formula; symmetry; case; functional; result
ordered Mg0.375Cd0.125Zn0.5O; P3m1; neutral missing O atom (VO) (site 6 of 8), 48-atom cell; HSE06; "calculated widest gap near the Fermi level 2.469 eV; calculated gap between filled and empty levels 2.469 eV"
In8Pt3PdZr4; I4/mmm; -; r²SCAN; "density 10.37 g/cm³; mean distance to the nearest neighbour 2.895 Å; lattice constant a 6.528 Å; lattice constant c 14.85 Å; mean distance from Pd to its 8 nearest neighbours 2.825 Å; mean distance from Pt to its 8 nearest neighbours 2.827 Å"